Computed values

Task: estimate the r2SCAN (VASP) result for oxygen adsorbed on a single atomic layer of copper on zinc (0001).
Answer: oxygen adsorption energy (θ = 1/4 ML) -1.86 eV, differential adsorption energy of oxygen on going from 1/4 to 1/2 monolayer -0.872 eV, adsorption energy of oxygen on increasing the coverage from 1/2 to 1 ML 0.856 eV, work-function change Δφ at 1/4 monolayer 0.35 eV and perpendicular O vibrational frequency at 1/4 ML 442 cm^-1

Q: What does r2SCAN (our DFT code, on a learned potential's structure) give for a grain boundary on the (21$\bar{3}$0) plane in Ru?
A: The specific GB resistivity γ is 0.5854 fΩ m².